According to HSE06, Hg3Zn3Se5Te (P3m1) has a formation energy per atom of -0.5 eV atom⁻¹. At the PET-OMAD-S (machine-learned potential) level, CsLiS (P4/nmm) shows a formation energy per atom of -1.2 eV atom⁻¹.